DFT results

With a mean-field microkinetic model on optB88-vdW//rev-vdW-DF2 (worse than guessing on published processes), we obtain for thermal ALD of iridium on the Ir(111) surface by sequential exposure to dicarbonyl(ethylcyclopentadienyl)iridium(I) and H$_2$O$_2$ (doses: 10 Pa for 2 s then 100 Pa for 10 s, with 5 s purges) (remark: this model missed its lab check; the precursor already loosens a ligand as it lands; the model has no sink for the precursor's carbon, so any that stays limits growth; unlimited, CVD-like growth from an endless supply of gas, with solid C favoured; the outcome rests on a by-product's vapour pressure, which is very unsure) a net Ir deposition per ALD cycle at 400 °C of 300 atoms/nm².
Calculations on an O atom (bonded to 3 Ru of the surface; one of 3 alike) of reacted O3 (split into 3 × O (on Ru)) on bare Ru(0001) (coverage 0.99 per nm²) with r2SCAN ΔSCF on r2SCAN+rVV10 geometries (remark: other products may be lower) yield a BE(O 1s) relative to the Fermi edge with single-line experimental calibration of 530.14 eV.
Calculations on interstitial B in Au in Fm-3m (in the lowest form on its migration path) with r²SCAN (remark: the same calculation in PBEsol missed its lab check) yield a one third of the trace of the isotropic elastic dipole tensor, Tr(P)/3 (positive if the defect expands the lattice) of 9.8 eV.
With r²SCAN, we obtain for KAu$_4$Sn$_2$ in I$\bar{4}$c2, tetragonal (relaxed using the r2SCAN functional) a ballistic conductance per unit area across the (001) plane of 0.489 ×10¹⁵ S/m², a ballistic conductance per unit area across the (100) plane of 0.340 ×10¹⁵ S/m², a ballistic conductance per unit area across the (110) plane of 0.346 ×10¹⁵ S/m², a ballistic conductance per unit area across the (101) plane of 0.446 ×10¹⁵ S/m² and a ballistic conductance per unit area across the (111) plane of 0.423 ×10¹⁵ S/m².